When the reaction CH3CH* → CH2CH* + H* on Ru(10-15) is calculated with RPBE//rev-vdW-DF2 (remark: not checked against measurements), the reaction energy for separately adsorbed reactants and products is 0.06 eV.

When SOCl2 adsorbed on α-cristobalite SiO2(101) with 2.4 OSiMe3 and 2.4 OH per nm² (coverage 0.61 per nm², intact) is calculated with r2SCAN+rVV10 (remark: distant slab atoms move, so it may depend on the cell's size; one of several forms of this termination; at best metastable, as a reacted form is lower in r2SCAN+rVV10), the distortion energy of the surface on adsorption is 0.18 eV, the molecular deformation energy on adsorption is 0.01 eV, the interaction energy of the deformed adsorbate and surface is -0.70 eV, the adsorption energy contribution from nonlocal vdW correlation is -0.38 eV, the ΔZPE_ads is 0.02 eV and the highest harmonic vibrational frequency of the adsorbate is 1232 cm^-1.

We ran ωB97M-V//ωB97X-D3(BJ) on the gas-phase dissociation FeCpCl(CO)2⁺ → FeCp(CO)2⁺ + Cl (remark: not checked against measurements) and found that its D(0 K) is 2.29 eV.

We ran harmonic transition-state theory on rev-vdW-DF2 on the reaction Al(CH3)ClI* → Al(CH3)Cl* + I* on Al-terminated γ-TiAl(110) (remark: this method missed its lab check on barriers) and found that its log10 of the rate constant of the forward reaction in s⁻¹ at 200 °C is 12.1, its log10 of the rate constant of the forward reaction in s⁻¹ at 300 °C is 12.1, its log10 of the rate constant of the forward reaction in s⁻¹ at 400 °C is 12.1, its log10(k_rev/s⁻¹) at 300 °C, per site at unit coverages is 11.9 and its log10 γ at 300 °C, γ = reaction probability per gas-surface collision is 0.0.

When the etch step Br2(g) → Br (on 1 Ga) + Br (on 1 N) (Br2 breaking its Br-Br bond) on bare (10-10)-oriented GaN substrate (0.99 nm² surface cell) is calculated with r2SCAN+rVV10, the Δμ⊥ per cell (initial surface → adsorbed products, outward positive) is -0.28 e Å.

We ran PBEsol ΔSCF on r2SCAN+rVV10 geometries on an N atom (in C6H19AlN3; bonded to 2 C and Al; one of 2 alike) of reacted Al(NMe2)3 (turned into C6H19AlN3 (with H from the slab, on Si)) on 2×1-reconstructed Si(100) slab with both atoms of every dimer singly H-terminated (surface coverage 0.85 nm⁻²) (remark: its lab check passed, but had no case like this; other products may be lower) and found that its N 1s binding energy (referenced to the vacuum level of the adsorbate-free surface, calibrated to one measured line) is 402.48 eV.

When an O atom (bonded to 3 In at 2.06 to 2.10 Å) in amorphous InGaZnO4 (cooled at 3 K/ps) (defect-free, quenched sample 7) is calculated with r2SCAN with semicore states (remark: such values missed their lab check; a learned potential made the glass), the ¹⁷O quadrupolar coupling constant C_Q is 4.71 MHz.

We ran PBEsol + Landauer transport on the fcc Al(111) / CsCl-type RuAl(110) junction (listed from the bottom up, matched at 13:7 surface cells, strained by up to 1.2%, close-packed rows parallel) (remark: the same calculation in r2SCAN missed its lab check on sharp joins of pure metals; an idealized interface) and found that its resistance–area product (RA) is 1.28 fΩ m², its average electron reflection coefficient, incident from the bottom Al is 66.1 %, its mean electron reflection probability for incidence from the upper RuAl is 63.0 % and its Landauer conductance per unit area is 0.5048 ×10¹⁵ S/m².

When tetraisopropoxohafnium adsorbed on native oxide of molybdenum, modeled as amorphous MoO3 with 4.1 OH per nm² (1.46 nm² supercell) is calculated with optB88-vdW//r2SCAN+rVV10 (remark: not checked against measurements; includes a rearrangement of the surface; one patch of a glass that a learned potential made), the adsorption energy for molecular (undissociated) adsorption, negative if favourable is -2.23 eV.

We ran HISS on an N dangling bond (backed by two Si) with added H near the interface of SiO2 on Si3N4 (within non-crystalline Si3N4, 0.4 Å from interface no. 1) (remark: one site in one model; a lower structure may be missing; not checked against measurements) and found that its energy of reaction for passivation, atoms referenced to H2 molecules, Fermi energy at midgap of a-Si3N4 (negative = exothermic) is -1.50 eV.

We ran r2SCAN meta-GGA on an In atom (bonded to 5 O; to 6 O without the defect; 2.39 Å from the defect) at an O vacancy (charge 0; the missing O was bonded to 2 In and 2 Zn; nearest metals Zn at 1.6 Å, In at 1.7 Å, In at 2.4 Å, Zn at 2.4 Å and Zn at 3.7 Å) in a-InGaZnO (In:Ga:Zn = 2:1:3) (remark: not checked against measurements; a learned potential made the glass; with the core hole its sign may differ) and found that its initial-state In 1s binding energy relative to the average for indium in the defect-free film is 0.06 eV and its initial-state In 1s core-level binding energy shift relative to the same atom in the defect-free structure is -0.01 eV.

We ran PBE0-D3(BJ)/SMD//B3LYP-D4 on Zr–O bond cleavage by HF in the zirconium silicate cluster model Zr(OH)3-OSi(OH)3 in aqueous solution (3 added explicit waters, c(etchant) = 1 mol/L, via initial addition of the new group to the metal) (remark: this method missed its lab check; the metal has fewer neighbors than in many solids, so may react far more easily than its film; the metal may hold too few waters; ωB97M-V's barriers on metals are below measured ones; forms with a further bridge, which can be much lower, were left out) and found that its free energy of activation ΔG_act (25 °C, max. rise from reactants or any prior minimum) is 48.7 kJ/mol and its log10 of the per-bond transition state theory rate in s⁻¹ at 25 °C in 1 M etchant is 4.3.

When gaseous TiMeF⁻ (doublet, anion of: fluoro(methyl)titanium) is calculated with r2SCAN-D4//ωB97X-D3(BJ), the electronic energy of the quartet relative to the doublet is 0.11 eV.

When the gas-phase reaction Ru(tmm)(CO)2 + C6H5OH → RuH(OC6H5)(tmm)(CO)2 (second reactant: a molecular model of a phenolic hydroxyl; surface modeled: an oxidised carbon mask, or a resist; tmm: trimethylenemethane) is calculated with r2SCAN-D4//ωB97X-D3(BJ) (ωB97X-V for some structures) (remark: not checked against measurements; a species has a lower, rearranged form; a species is a high-lying triplet, not what would really form), the ΔHr(T = 298 K) is 101.1 kJ/mol.

When a single Ni vacancy on Al-terminated NiAl(210) (CsCl type) (lowest-energy termination, no surface reconstruction) is calculated with RPBE (remark: the same calculation in r2SCAN missed its lab check on pure metals' adatoms), the activation energy for migration along [001] is 1.04 eV and the sum of formation and migration energies for diffusion along [001], stoichiometric composition at 300 °C is 1.56 eV.

When the Ru–vacancy pair (Ru_Rh–V_Rh) in face-centered cubic metallic rhodium (in the lowest-energy configuration along its migration path) is calculated with RPBE (remark: a rival form or path lies close; the same calculation in PBEsol missed its lab check), the triply degenerate eigenvalue of the elastic dipole tensor (> 0 for dilatation of the crystal) is -7.8 eV.